In2Te5 (#87), +0.75% uniaxial strain along [001] / PBEsol0 (remark: doubtful: the k-points may have missed a band edge, or a crossing of bands) / theoretical VBM–CBM gap 1.9 eV
TiNbN2 (#123) / GGA-PBE / a-axis lattice constant 3.069 Å / c-axis lattice parameter 4.335 Å / mass density 6.863 g/cm3 / average nearest-neighbor distance 2.167 Å / shortest center-to-vertex distance in the Ti coordination polyhedron 2.167 Å / d_max from Ti to its first coordination shell 2.170 Å